Simulation summary

Pd4Ni (R-3m), no spin | BEEF-vdW | DOS within ~0.4 eV of E_F 2.065 states/eV per atom | total energy relative to the FM-initialised calculation 155.2 meV per Ni atom
Pt2NiCu9 intermetallic (Cmmm, #65), +4.5% (001) biaxial strain, out-of-plane dimension fixed | HSE06 | DOS within ~0.4 eV of E_F 0.299 states/eV per atom
titanium vanadium lead sulfide (TiVPb2S8) (P-3m1, #164), keeping the TiVSn2S8 lattice | LDA | DOS within ~0.4 eV of E_F 0.418 states/eV per atom | electron spin polarization in an energy window around E_F 35.27 % | highest spin moment of any atom 1.018 μB
HfTaTeSSe2 (Pm, #6), biaxial ε_∥ = +2.4%, (001) plane | LDA | DOS within ~0.4 eV of E_F 0.502 states/eV per atom
Mg2ZnBN3 (I4/mmm) | PBEsol | DOS within ~0.4 eV of E_F 0.121 states/eV per atom | arithmetic mean of the Voigt and Reuss shear moduli 47.94 GPa | aggregate Young's modulus Y (VRH) 128.0 GPa | C11 195.7 GPa | C12 117.2 GPa | C13 67.42 GPa
lithium iron oxide (LiFeO2) (I4_1/amd, #141), spin-parallel state | MS0 (remark: doubtful: the cells may be in different spin or electronic states, so their differences needn't come from the stated change) | DOS within ~0.4 eV of E_F 0.659 states/eV per atom | highest spin moment of any atom 2.928 μB; vs experiment: LiFeO2 (tetragonal, I41/amd): ordered moment = 4.5 μB (for Fe, 77 K)
scandium zirconium nitride (Sc8ZrN6) (R-3, #148), at a pressure of 4.5 GPa | HSE06 | DOS within ~0.4 eV of E_F 0.260 states/eV per atom
indium antimonide (InSb) (Cmcm, #63), biaxial ε_∥ = +1%, (010) plane | LDA | DOS within ~0.4 eV of E_F 0.422 states/eV per atom
tungsten selenide (W2Se) (C2/m, #12), keeping the Nb2Se lattice | PBEsol | DOS within ~0.4 eV of E_F 0.588 states/eV per atom
Mg4Pd2GaAl (P-6) | MS-B86bl (remark: doubtful: the k-mesh, or the interpolation on it, may be too coarse) | DOS within ~0.4 eV of E_F 0.285 states/eV per atom
TiCoIrAl intermetallic (P4_222, #93), keeping the TiCoNiAl lattice | LDA | DOS within ~0.4 eV of E_F 0.731 states/eV per atom | highest spin moment of any atom 0.000 μB
GeSi3C3Sn (P3m1, #156), -3% [0001] uniaxial strain, lateral dimensions fixed | WC | DOS within ~0.4 eV of E_F 0.110 states/eV per atom
MoFeIrPb intermetallic (R3m, #160), keeping the MoFeIrGe lattice | r2SCAN | DOS within ~0.4 eV of E_F 0.655 states/eV per atom | highest spin moment of any atom 2.836 μB
vanadium tin selenide (V2Sn3Se10) (P-3m1, #164), at a pressure of 4 GPa | LDA | DOS within ~0.4 eV of E_F 0.433 states/eV per atom | electron spin polarization in an energy window around E_F 62.24 % | highest spin moment of any atom 1.234 μB
titanium tantalum niobium sulfide (TiTa2NbS8) (P2/m, #10), shear strain of +1.8% between the [100] and [001] directions | r²SCAN-L | DOS within ~0.4 eV of E_F 0.497 states/eV per atom
titanium nickel germanide (Ti3Ni4Ge4) (Immm, #71), +1% (001) biaxial strain, out-of-plane dimension fixed | r2SCAN | DOS within ~0.4 eV of E_F 0.563 states/eV per atom | E_strain 3.028 meV/atom | average in-plane stress (tensile positive) 3.732 GPa
Mo2Zr2S5Te3 (P3m1, #156), keeping the Mo2W2S5Te3 lattice | LDA | DOS within ~0.4 eV of E_F 0.413 states/eV per atom | highest spin moment of any atom 0.000 μB
ordered Sn1.5Si1.5C4 (R3m, #160), at a pressure of 1.5 GPa | r2SCAN | DOS within ~0.4 eV of E_F 0.036 states/eV per atom
IrRh2Pt12 intermetallic (I4/m, #87), at a pressure of 20 GPa | optB88-vdW | DOS within ~0.4 eV of E_F 1.442 states/eV per atom
CaPd5AlGa intermetallic (Cmmm, #65) | MS2 | DOS within ~0.4 eV of E_F 0.340 states/eV per atom
NbMoWReSe8 (Pmm2, #25), +1.5% (010) biaxial strain, out-of-plane dimension fixed | LDA | DOS within ~0.4 eV of E_F 0.411 states/eV per atom
Ta2NbIr3Ga3 intermetallic (Amm2, #38), Amm2 ordering, 0% unlike pairs | LDA | DOS within ~0.4 eV of E_F 0.385 states/eV per atom
C4H2N2Te4 (P2_1/c, #14), at a pressure of 4.5 GPa | LDA | DOS within ~0.4 eV of E_F 0.309 states/eV per atom
Y3ZnGa2 (I4/mmm), +3% biaxial strain in the (001) plane | HSE06 | DOS within ~0.4 eV of E_F 0.423 states/eV per atom
HfMo3Se2Te6 (P3m1, #156), +2.4% [0001] uniaxial strain, lateral dimensions fixed | v2-sregTM | DOS within ~0.4 eV of E_F 0.257 states/eV per atom
Hf3Ti3Ru4Ir2 intermetallic (P4/mmm, #123) | HSEsol | DOS within ~0.4 eV of E_F 0.450 states/eV per atom
FeNi9Zn2 intermetallic (P4/mmm, #123), biaxial ε_∥ = -3%, (001) plane | r2SCAN | DOS within ~0.4 eV of E_F 0.727 states/eV per atom | electron spin polarization in an energy window around E_F -50.26 % | highest spin moment of any atom 3.056 μB
MnCu2Sn (I4/mmm) | OFR2 (remark: not the ground state) | DOS within ~0.4 eV of E_F 0.425 states/eV per atom | highest spin moment of any atom 3.561 μB; vs experiment: MnCu2Sn (Heusler, Fm-3m): ordered moment = 4.1 μB (for Mn)
Ta3Nb2CrC6 (P3m1), -1.5% uniaxial strain along [1-100] | r2SCAN | DOS within ~0.4 eV of E_F 0.305 states/eV per atom | electron spin polarization in an energy window around E_F -0.44 % | highest spin moment of any atom 2.154 μB
Cr3AlN2 (P63/mmc), on the lattice of Ti3AlN2 | r2SCAN | DOS within ~0.4 eV of E_F 0.426 states/eV per atom | electron spin polarization in an energy window around E_F 22.98 % | arithmetic mean of the Voigt and Reuss shear moduli 103.9 GPa | aggregate Young's modulus Y (VRH) 219.4 GPa | C11 250.8 GPa | C12 24.70 GPa
TaVSi6C8 (Pm, #6), +3% [100] uniaxial strain, lateral dimensions fixed | PBEsol | DOS within ~0.4 eV of E_F 0.243 states/eV per atom | electron spin polarization in an energy window around E_F 2.41 % | highest spin moment of any atom 0.458 μB | E_strain 12.02 meV/atom | σ_uniaxial (tensile > 0) 12.36 GPa
Ga3Al3N5P (Pmm2, #25) | TPSS | DOS within ~0.4 eV of E_F 0.040 states/eV per atom